Calculated properties

formula  symmetry  system  functional  remark  result  lab value
rhombohedral magnesium hafnium carbide (MgHf2C)  R3m  (11-20) slab, 9.8 Å film  HISS  -  electronic density of states near the Fermi level (within about 0.2 eV) 0.513 states/eV per atom  -
HfZrO  P3m1  -  GGA-PBEsol  -  electronic density of states near the Fermi level (within about 0.2 eV) 0.289 states/eV per atom; Fermi-surface average of vF 5.316 10⁵ m/s; G_VRH 100.0 GPa; VRH Young's modulus 254.1 GPa; elastic tensor component C11 323.7 GPa; elastic tensor component C12 99.94 GPa  -
CaPtAl  -  (100) film, about 7 Å thick, with Ga for the outermost Al  LDA  -  electronic density of states near the Fermi level (within about 0.2 eV) 0.435 states/eV per atom  -
L12 FePd3  Pm-3m  -  TM  -  electronic density of states near the Fermi level (within about 0.2 eV) 0.765 states/eV per atom; spin polarization around the Fermi energy -51.84 %; max. atomic spin moment ms 3.320 Bohr magnetons  ordered moment = 2.73 μB (Cu3Au type, for Fe, 300 K, neutron diffraction and magnetization)
tetragonal intermetallic BaPt2Ga2 (100) surface  P4/nmm  6.7 Å film  HSE  doubtful  electronic density of states near the Fermi level (within about 0.2 eV) 0.332 states/eV per atom  -
monoclinic intermetallic NbW2Mo8 (100) surface  C2/m  5.6 Å film  GGA-PBEsol  -  electronic density of states near the Fermi level (within about 0.2 eV) 1.069 states/eV per atom  -
hexagonal niobium chromium gallium carbide (NbCrGaC)  P63mc  (11-20) slab, 6.0 Å film  GGA-PBEsol  -  electronic density of states near the Fermi level (within about 0.2 eV) 0.813 states/eV per atom  -
zirconium vanadium antimonide (ZrVSb)  -  (100)-cut slab, about 8 Å thick (on the ordered crystal's own axes), with As for the outermost Sb  GGA-PBEsol  -  electronic density of states near the Fermi level (within about 0.2 eV) 0.728 states/eV per atom; spin polarization around the Fermi energy 9.89 %; max. atomic spin moment ms 0.427 Bohr magnetons  -